First-principles data

| Formula | Space group | Case | Method | Result |
|---|---|---|---|---|
| Br6RbTa | #166 | on the lattice of RbTaCl6 | DFT-HSE06 | average nearest-neighbour interatomic distance 2.628 Å; mean radius of the first coordination shell around the bromine site 2.494 Å |
| BPd6Zn2 | #225 | on the lattice of Mg2Pd6B | DFT-PBEsol | average nearest-neighbour interatomic distance 2.225 Å; mean distance d_avg of the 12 nearest atoms from the Zn site 2.832 Å |
| CdMnPSr | #129 | on the lattice of SrMnZnP | DFT-r2SCAN | average nearest-neighbour interatomic distance 2.570 Å; mean distance d_avg of the 4 nearest atoms from the Cd site 2.639 Å |
| C13H11Br2N2Sb | #8 | +2% biaxial strain in the (001) plane, other dimensions held | DFT-r2SCAN | average nearest-neighbour interatomic distance 1.292 Å; shortest N–neighbor distance in the first coordination shell 1.327 Å; longest N–neighbour distance in the first coordination sphere 1.354 Å |